Q: What does G0W0@ωB97X-D3(BJ)//ωB97X-D3(BJ) give for gaseous SiH(NCO) (name: hydrido(isocyanato)silicon) (remark: not checked against measurements)?
A: The BE of occupied level 7 (levels counted from the highest, degeneracies grouped) is 20.1 eV, the BE of occupied level 8 (levels counted from the highest, degeneracies grouped) is 29.2 eV and the BE of occupied level 9 (levels counted from the highest, degeneracies grouped) is 34.3 eV.

Task: estimate the G0W0@ωB97X-D3(BJ)//ωB97X-D3(BJ) result for gaseous CH2I2 (name: diiodomethane).
Answer: BE of occupied level 7 (levels counted from the highest, degeneracies grouped) 16.1 eV and BE of occupied level 8 (levels counted from the highest, degeneracies grouped) 20.0 eV

Task: estimate the G0W0@ωB97X-D3(BJ)//ωB97X-D3(BJ) result for gaseous RuI(CO)2 (name: dicarbonyliodoruthenium) (remark: not checked against measurements).
Answer: BE of occupied level 7 (levels counted from the highest, degeneracies grouped) 10.5 eV, BE of occupied level 8 (levels counted from the highest, degeneracies grouped) 10.9 eV, BE of occupied level 9 (levels counted from the highest, degeneracies grouped) 11.2 eV, BE of occupied level 10 (levels counted from the highest, degeneracies grouped) 11.5 eV, BE of occupied level 11 (levels counted from the highest, degeneracies grouped) 16.3 eV and BE of occupied level 12 (levels counted from the highest, degeneracies grouped) 16.5 eV

Q: What does G0W0@ωB97X-D3(BJ)//ωB97X-D3(BJ) give for gaseous WCl5(py) (name: pentachloro(pyridine)tungsten) (remark: not checked against measurements)?
A: The BE of occupied level 7 (levels counted from the highest, degeneracies grouped) is 11.6 eV, the BE of occupied level 8 (levels counted from the highest, degeneracies grouped) is 12.4 eV, the BE of occupied level 9 (levels counted from the highest, degeneracies grouped) is 12.5 eV, the BE of occupied level 10 (levels counted from the highest, degeneracies grouped) is 12.7 eV, the BE of occupied level 11 (levels counted from the highest, degeneracies grouped) is 13.1 eV and the BE of occupied level 12 (levels counted from the highest, degeneracies grouped) is 13.2 eV.

Q: What does G0W0@ωB97X-D3(BJ)//ωB97X-D3(BJ) give for gaseous Ru(C2H4)(CO)3 (name: tricarbonyl(ethylene)ruthenium) (remark: not checked against measurements)?
A: The BE of occupied level 7 (levels counted from the highest, degeneracies grouped) is 14.7 eV, the BE of occupied level 8 (levels counted from the highest, degeneracies grouped) is 14.8 eV, the BE of occupied level 9 (levels counted from the highest, degeneracies grouped) is 15.4 eV, the BE of occupied level 10 (levels counted from the highest, degeneracies grouped) is 15.9 eV, the BE of occupied level 11 (levels counted from the highest, degeneracies grouped) is 16.6 eV and the BE of occupied level 12 (levels counted from the highest, degeneracies grouped) is 18.6 eV.

Task: estimate the G0W0@ωB97X-D3(BJ)//ωB97X-D3(BJ) result for gaseous OsOCl2 (name: dichlorooxoosmium) (remark: not checked against measurements).
Answer: BE of occupied level 7 (levels counted from the highest, degeneracies grouped) 14.7 eV, BE of occupied level 8 (levels counted from the highest, degeneracies grouped) 15.5 eV, BE of occupied level 9 (levels counted from the highest, degeneracies grouped) 16.2 eV, BE of occupied level 10 (levels counted from the highest, degeneracies grouped) 16.4 eV, BE of occupied level 11 (levels counted from the highest, degeneracies grouped) 25.5 eV and BE of occupied level 12 (levels counted from the highest, degeneracies grouped) 30.8 eV

Task: estimate the G0W0@ωB97X-D3(BJ)//ωB97X-D3(BJ) result for gaseous Ru(CO)4(py) (name: tetracarbonyl(pyridine)ruthenium) (remark: not checked against measurements).
Answer: BE of occupied level 7 (levels counted from the highest, degeneracies grouped) 13.9 eV, BE of occupied level 8 (levels counted from the highest, degeneracies grouped) 14.3 eV, BE of occupied level 9 (levels counted from the highest, degeneracies grouped) 14.6 eV, BE of occupied level 10 (levels counted from the highest, degeneracies grouped) 14.9 eV, BE of occupied level 11 (levels counted from the highest, degeneracies grouped) 15.1 eV and BE of occupied level 12 (levels counted from the highest, degeneracies grouped) 15.1 eV

Task: estimate the G0W0@ωB97X-D3(BJ)//ωB97X-D3(BJ) result for gaseous TiCp2Cl2 (name: dichlorobis(cyclopentadienyl)titanium) (remark: not checked against measurements).
Answer: BE of occupied level 7 (levels counted from the highest, degeneracies grouped) 10.9 eV, BE of occupied level 8 (levels counted from the highest, degeneracies grouped) 11.3 eV, BE of occupied level 9 (levels counted from the highest, degeneracies grouped) 11.4 eV, BE of occupied level 10 (levels counted from the highest, degeneracies grouped) 13.6 eV, BE of occupied level 11 (levels counted from the highest, degeneracies grouped) 13.6 eV and BE of occupied level 12 (levels counted from the highest, degeneracies grouped) 14.2 eV